Simulation summary

| Formula | Symmetry | Case | Functional | Hole mass (harmonic mean over directions) [m_e] |
|---|---|---|---|---|
| Ta2SnO6 | C2/c | -4.5% biaxial strain in the (010) plane | GLLB-SC | 1.152 |